Calculated properties

Formula & Space group & Case & Theory & Remark & Result \\
\hline
ordered Hf0.5Zr0.5O2 & P21 & interstitial magnesium, an ordered alloy, in the growth that favours it most, with chemical potentials relative to the elements of -0.53 eV for Mg & r2SCAN with HSE06 band edges & a lower state may be missing; not checked against measurements & ΔEf(q = +2) with the Fermi energy at the VBM -4.74 eV; ΔEf(q = 0) with the Fermi energy at the VBM 4.91 eV; formation energy ΔEf with the Fermi level at the center of the bandgap 0.96 eV \\
Rh (rhodium) & Fm-3m & P bound to a monovacancy, P next to 12 Rh & PBEsol on rescaled r2SCAN geometries & not checked against measurements & Eb of interstitial P to the vacancy (no ZPE, Eb > 0 for attraction) 3.52 eV \\
Si30C10O55H30 supercell representing OSG (SiCOH) with 1 terminal methyl per 3 Si & - & one Kr atom, at one cell's lowest site, centred 2.62 Å from the nearest atom of the undisturbed glass, closest contact Kr to H 2.92 Å & rev-vdW-DF2 on r2SCAN+rVV10 geometries & not checked against measurements; the glass is a bond-switching model & insertion energy (from the gas phase, negative when bound) -0.20 eV \\
free-standing (100)-cut slab of Pbca TiO2 (brookite) containing 10 layers of metal atoms & - & indexed on a 9.2 × 5.4 × 5.1 Å cell, bare & r2SCAN+rVV10 & not checked against measurements & mean interplanar spacing of cation planes 1 and 2 over both film surfaces, indexed from each surface inwards 2.284 Å; mean interplanar spacing of cation planes 2 and 3 over both film surfaces, indexed from each surface inwards 2.218 Å; mean interplanar spacing of cation planes 3 and 4 over both film surfaces, indexed from each surface inwards 2.353 Å; mean interplanar spacing of cation planes 4 and 5 over both film surfaces, indexed from each surface inwards 2.217 Å; mean interplanar spacing of cation planes 5 and 6 over both film surfaces, indexed from each surface inwards 2.361 Å \\